| compound | space group | theory | remark | alloy formation enthalpy from the Pa-3 parent compounds PdSe2 and PdS2 [meV per atom] |
|---|---|---|---|---|
| ordered PdSe0.25S1.75 | R3 | PBEsol | doubtful: it includes the strain energy of another functional's geometry | 15.60 |